Computed values

Crystal	Space group	Case	Functional	Remark	Result
Ba3ZrTi2O9	P4/mmm	+1.5% biaxial strain in the (100) plane	SevenNet-0 (machine-learned potential)	-	strain energy per atom 5.770 meV per atom; direction-averaged in-plane stress σ<sub>ip</sub> (positive for tension) 4.312 GPa
Li<sub>2</sub>NbBiO<sub>6</sub>	R3	+3.6% equibiaxial strain in (0001), other strain components zero	MACE-MPA-0 (machine-learned potential)	-	strain energy per atom 15.18 meV per atom; direction-averaged in-plane stress σ<sub>ip</sub> (positive for tension) 5.008 GPa
ZrTi<sub>3</sub>NbN<sub>5</sub>	I4mm	+3% equibiaxial strain in (001), other strain components zero	PET-OMat-S (machine-learned potential)	-	strain energy per atom 34.27 meV per atom; direction-averaged in-plane stress σ<sub>ip</sub> (positive for tension) 16.10 GPa
Sb<sub>2</sub>SeTe<sub>2</sub>	-	freestanding sheet, isotropic in-plane strain of -3%	PBEsol	-	strain energy per atom 15.15 meV per atom; average in-plane stress (tensile positive) -2.817 N/m
WMoSe<sub>3</sub>Te	P3m1	uniaxial strain ∥ [1-100]: -4.5%, transverse dimensions constant	PBE+D3(BJ)	-	strain energy per atom 26.66 meV per atom; uniaxial stress (+ tensile, − compressive) -9.493 GPa
Sc3RuC4	Immm	-1% biaxial strain in the (001) plane	PET-MAD-S 1.6 (machine-learned potential)	-	strain energy per atom 2.507 meV per atom; direction-averaged in-plane stress σ<sub>ip</sub> (positive for tension) -3.561 GPa
Mo<sub>2</sub>Se<sub>3</sub>Te	P3m1	under biaxial strain of +1.5% in the (0001) plane	PET-OMat-S+D3(BJ) (machine-learned potential)	-	strain energy per atom 5.726 meV per atom; direction-averaged in-plane stress σ<sub>ip</sub> (positive for tension) 2.880 GPa
Ti<sub>3</sub>MoCo<sub>2</sub>	Fmm2	uniaxial strain ∥ [100]: +3%, transverse dimensions constant	SevenNet-0 (machine-learned potential)	-	strain energy per atom 7.827 meV per atom; uniaxial stress (+ tensile, − compressive) 5.647 GPa
rhombohedral ordered In0.5Ga0.5AlO3	R3	+1% biaxial strain in the (0001) plane	PBE	-	strain energy per atom 2.565 meV per atom; direction-averaged in-plane stress σ<sub>ip</sub> (positive for tension) 4.314 GPa
WMoAl<sub>10</sub>	P312	uniaxial [11-20] strain of -1%	MACE-MPA-0 (machine-learned potential)	-	strain energy per atom 0.951 meV per atom; uniaxial stress (+ tensile, − compressive) -2.008 GPa
TiWSi4	Amm2	-3.6% uniaxial strain along [001], other dimensions held	MACE-MPA-0 (machine-learned potential)	doubtful: it relaxed to a cell whose proportions differ from the given one's by over 8%	strain energy per atom 10.40 meV per atom; uniaxial stress (+ tensile, − compressive) -7.197 GPa
Li2PbGeS4	I-4	-3% biaxial strain in the (001) plane, other dimensions held	SevenNet-0 (machine-learned potential)	-	strain energy per atom 8.759 meV per atom; direction-averaged in-plane stress σ<sub>ip</sub> (positive for tension) -2.003 GPa
In<sub>5</sub>GaP<sub>6</sub>	Pm	uniaxial [010] strain of -3%	LDA	-	strain energy per atom 6.855 meV per atom; uniaxial stress (+ tensile, − compressive) -3.057 GPa
W<sub>2</sub>PtNi	Pmmm	under biaxial strain of +1% in the (001) plane	PET-OMat-S (machine-learned potential)	-	strain energy per atom 4.895 meV per atom; direction-averaged in-plane stress σ<sub>ip</sub> (positive for tension) 5.286 GPa
NiO	R-3m	+3% uniaxial strain along [11-20]	PET-OMat-S (machine-learned potential)	-	strain energy per atom 5.736 meV per atom; uniaxial stress (+ tensile, − compressive) 6.791 GPa
GeSi<sub>2</sub>O<sub>6</sub>	C2	uniaxial [001] strain of +2%	PBE	-	strain energy per atom 1.452 meV per atom; uniaxial stress (+ tensile, − compressive) 1.711 GPa
cubic CsO<sub>4</sub>Cl	F-43m	+2.4% equibiaxial strain in (001), other strain components zero	PBE	-	strain energy per atom 0.649 meV per atom; direction-averaged in-plane stress σ<sub>ip</sub> (positive for tension) 0.504 GPa
AgInBi	Imm2	+2% uniaxial strain along [010]	r2SCAN	doubtful	strain energy per atom 0.724 meV per atom
TiTaSiGe	Pmmm	-4.5% equibiaxial strain in (001), other strain components zero	PBEsol	-	strain energy per atom 73.15 meV per atom; direction-averaged in-plane stress σ<sub>ip</sub> (positive for tension) -18.04 GPa
In<sub>5</sub>PAs<sub>2</sub>Sb<sub>2</sub>	R3m	under biaxial strain of -1% in the (0001) plane	PBE	-	strain energy per atom 1.888 meV per atom; direction-averaged in-plane stress σ<sub>ip</sub> (positive for tension) -0.958 GPa
HAlO<sub>2</sub>	Pa-3	uniaxial [001] strain of +1.6%	SevenNet-l3i5 (machine-learned potential)	-	strain energy per atom 1.876 meV per atom; uniaxial stress (+ tensile, − compressive) 5.355 GPa
MnCo<sub>6</sub>Pt	P4/mmm	under biaxial strain of +0.75% in the (100) plane	MACE-MPA-0 (machine-learned potential)	-	strain energy per atom 0.942 meV per atom; direction-averaged in-plane stress σ<sub>ip</sub> (positive for tension) 1.678 GPa
RbPb<sub>2</sub>I<sub>5</sub>	I4/mcm	under biaxial strain of +1.5% in the (110) plane	PET-MAD-S 1.6 (machine-learned potential)	-	strain energy per atom 1.633 meV per atom; direction-averaged in-plane stress σ<sub>ip</sub> (positive for tension) 0.412 GPa
gamma-Si3N4	Fd-3m	-1.5% biaxial strain in the (001) plane	MACE-MPA-0 (machine-learned potential)	-	strain energy per atom 7.943 meV per atom; direction-averaged in-plane stress σ<sub>ip</sub> (positive for tension) -10.06 GPa
Ga<sub>3</sub>Al<sub>3</sub>P<sub>5</sub>As	P3m1	+1% equibiaxial strain in (0001), other strain components zero	GFN1-xTB (tight binding)	-	strain energy per atom 2.140 meV per atom; direction-averaged in-plane stress σ<sub>ip</sub> (positive for tension) 1.555 GPa
Cd7S5Se2	R3m	-1.5% biaxial strain in the (0001) plane	PBE	-	strain energy per atom 3.520 meV per atom; direction-averaged in-plane stress σ<sub>ip</sub> (positive for tension) -1.371 GPa
In<sub>2</sub>GaSbAs<sub>2</sub>	P3m1	uniaxial [0001] strain of -1.6%	SevenNet-0 (machine-learned potential)	-	strain energy per atom 1.253 meV per atom; uniaxial stress (+ tensile, − compressive) -0.832 GPa
AlTaO<sub>4</sub>	C2/m	under biaxial strain of -1.2% in the (001) plane	PET-OMAD-S (machine-learned potential)	-	strain energy per atom 4.297 meV per atom; direction-averaged in-plane stress σ<sub>ip</sub> (positive for tension) -4.935 GPa
Y<sub>2</sub>TaNbO<sub>8</sub>	C2	uniaxial [100] strain of +2.4%	MACE-MPA-0 (machine-learned potential)	-	strain energy per atom 2.916 meV per atom; uniaxial stress (+ tensile, − compressive) 2.629 GPa
WMoTe<sub>4</sub>	P-6m2	under biaxial strain of +3% in the (0001) plane	rev-vdW-DF2	doubtful	strain energy per atom 20.30 meV per atom
BP	P6<sub>3</sub>/mmc	uniaxial [1-100] strain of +1%	rev-vdW-DF2	-	strain energy per atom 1.835 meV per atom; uniaxial stress (+ tensile, − compressive) 3.756 GPa
Cd<sub>2</sub>SeTe	P3m1	under biaxial strain of +1.6% in the (0001) plane	PET-OMAD-S+D3(BJ) (machine-learned potential)	-	strain energy per atom 3.639 meV per atom; direction-averaged in-plane stress σ<sub>ip</sub> (positive for tension) 1.197 GPa